Task: estimate the HSE06 result for the point defect N(O) in Cu₂ScGaO₄ (space group P3̄m1) (Wyckoff position 2d (1/3, 2/3, 0.42)) (remark: further charges may be stable).
Answer: charge-state transition level (0/1-) referenced to the VBM 0.56 eV and charge-state transition level (0/1-) under the CBM 1.96 eV

Q: What does r2SCAN+rVV10 with HSE06 band edges give for the point defect V(Y) in Y₃Au₃Bi₄ (space group I4̄3d) (remark: further charges may be stable)?
A: The charge-state transition level (0/1-) referenced to the VBM is 0.12 eV, the charge-state transition level (0/1-) under the CBM is 0.63 eV, the charge-state transition level (1-/3-) referenced to the VBM is 0.30 eV and the charge-state transition level (1-/3-) under the CBM is 0.44 eV.

Q: What does DD-RSH-CAM give for the point defect V(S) in In₂SeS₂ (space group P3̄m1) (remark: further charges may be stable; By its imaginary polar vibration the perfect crystal would distort at 0 K, and these numbers are for the undistorted form)?
A: The charge-state transition level (2+/1+) referenced to the VBM is 1.30 eV, the charge-state transition level (2+/1+) under the CBM is 0.00 eV, the charge-state transition level (1+/0) referenced to the VBM is 1.30 eV and the charge-state transition level (1+/0) under the CBM is 0.00 eV.

Q: What does HSE06 give for the point defect Sn(Ca) in Ca₂Al₂Sn₂O₉ (space group Pbcn) (remark: further charges may be stable)?
A: The charge-state transition level (2+/0) referenced to the VBM is 2.97 eV and the charge-state transition level (2+/0) under the CBM is 1.87 eV.

Q: What does r2SCAN with HSE06 band edges give for the point defect Cuᵢ in hexagonal diamond silicon (space group P6₃/mmc)?
A: The charge-state transition level (1+/0) referenced to the VBM is 0.83 eV and the charge-state transition level (1+/0) under the CBM is 0.14 eV.
In experiments on Si (Fd-3m), the defect level below the conduction band is 0.15 eV (for Cu, donor, interstitial Cu).

Task: estimate the r²SCAN result for Al on Ge's site next to interstitial F in diamond-cubic Ge (space group Fd-3m).
Answer: charge-state transition level (0/2-) referenced to the VBM 0.35 eV

Q: What does HSE06 give for Ce on Bi's site in Bi3B5O12 (space group Pnma) (site 8d at 0.01 0.51 0.6)?
A: The charge-state transition level (1+/0) referenced to the VBM is 1.53 eV, the charge-state transition level (1+/0) under the CBM is 3.16 eV, the charge-state transition level (0/1-) referenced to the VBM is 4.33 eV and the charge-state transition level (0/1-) under the CBM is 0.37 eV.

Task: estimate the r2SCAN with HSE06 band edges result for the point defect V(Si) in wurtz-stannite Cu₂HgSiSe₄ (remark: further charges may be stable).
Answer: charge-state transition level (2+/0) referenced to the VBM 0.20 eV and charge-state transition level (2+/0) under the CBM 0.84 eV